Calculated properties

- SrMn2(PO4)2 (P-1): r2SCAN+U elastic constant C11 127 GPa, elastic constant C12 59.2 GPa, elastic constant C13 55.7 GPa, elastic constant C22 127 GPa, elastic constant C23 74.4 GPa, elastic constant C33 132 GPa
- MnV3O9 (C2/c): r2SCAN+U elastic constant C46 0.5 GPa